Simulation summary

With GGA-PBE, we obtain for a 2D slab of AlGaSe2Te2Tl2 (remark: doubtful) a VBM depth below vacuum of 5.45 eV. With GGA-PBEsol, we obtain for cadmium calcium nitride (Cd2CaN2) [No. 139] a mean atomic volume of 16.0 A^3/atom.